Simulation summary

We ran r2SCAN on AlCoIr2 in P3m1 and found that its magnetic moment is 0.62 μB per atom.